DFT results

| Crystal | Theory | Remark | Adsorption energy from the free atom (negative if bound) [eV] |
|---|---|---|---|
| a single Al adatom on Mo(110) | RPBE | the same calculation in r2SCAN+rVV10 missed its lab check on metal adatoms | -3.533 |
| a single Co adatom on one layer of pseudomorphic Ni on Ru(0001) | RPBE | the same calculation in r2SCAN+rVV10 missed its lab check on metal adatoms; it's partly embedded in the top layer; the added element's arrangement is assumed | -3.134 |
| single W atom adsorbed on a pseudomorphic Ag single layer on W(110) | DFT-PBEsol | the same calculation in r2SCAN+rVV10 missed its lab check on metal adatoms; the clean slab's structure differs between functionals; the added element's arrangement is assumed | -3.408 |
| a single Ru adatom on Cu(111) | r2SCAN+rVV10 | this method missed its lab check on metal adatoms | -3.453 |
| a single Cu adatom on bare TiC(100) | r2SCAN+rVV10 | this method missed its lab check on metal adatoms | -2.616 |
| a single Co adatom on monolayer MoTe2 | r2SCAN+rVV10 | this method missed its lab check on metal adatoms; the adatom is metastable, as it's lower once it enters or rearranges the surface | -2.013 |
| Ru/Pt(100) (single adatom) | r2SCAN+rVV10 | this method missed its lab check on metal adatoms | -5.858 |
| isolated Ag adatom on the bare GaN(10-10) surface | DFT-PBEsol | the same calculation in r2SCAN+rVV10 missed its lab check on metal adatoms | -1.547 |
| a single Cu adatom on Si(111), with one F on each top Si atom | HSE06+D3(BJ)//r2SCAN+rVV10 | the same calculation in r2SCAN+rVV10 missed its lab check on metal adatoms; the adatom is metastable, as it's lower once it enters or rearranges the surface; the program warned about an electronic state; may depend on the cell and k-mesh; an idealized termination | -0.841 |
| Ru/Co(0001) (single adatom) | RPBE | the same calculation in r2SCAN+rVV10 missed its lab check on metal adatoms | -4.182 |
| a single Mo adatom on graphene | DFT-PBEsol | the same calculation in r2SCAN+rVV10 missed its lab check on metal adatoms; functionals disagree on its spin | -0.802 |
| lone Mo adatom on the Pt-alloyed Ta(110) surface, with Pt in 25% of top-layer sites | DFT-PBEsol | the same calculation in r2SCAN+rVV10 missed its lab check on metal adatoms; the added element's arrangement is assumed | -5.770 |
| isolated Ni adatom on the bare TiN(100) surface | RPBE | the same calculation in r2SCAN+rVV10 missed its lab check on metal adatoms; the program warned about an electronic state | -2.184 |
| a single Rh adatom on two layers of pseudomorphic Co on Rh(111) | r2SCAN+rVV10 | this method missed its lab check on metal adatoms; it's partly embedded in the top layer; the added element's arrangement is assumed | -5.321 |
| a single Cu adatom on Ni(111) under 1.5% of biaxial compression | r2SCAN+rVV10 | this method missed its lab check on metal adatoms | -3.334 |
| a single Mn adatom on bare β-Si3N4(0001) | r2SCAN+rVV10 | this method missed its lab check on metal adatoms; the surface is metastable, as it has a lower form | -4.490 |